formula, symmetry, system, theory, result
HInO3Se, P-1, -, B1WC, calculated min. direct gap 3.665 eV
orthorhombic Re2U, -, "(001) biaxial strain, ε∥ = +3%, ε⊥ = 0", MACE-MPA-0 (machine-learned potential), total energy per atom referenced to zero strain 49.45 meV per atom; average in-plane stress (σxx + σyy)/2 (tensile > 0) 13.44 GPa
InScTe2, P-3m1, -, r2SCAN, calculated band gap 0.00 eV
Au2Al2C3, R3m, -, PBEsol, N(E) within ~0.2 eV of EF 0.410 states/eV per atom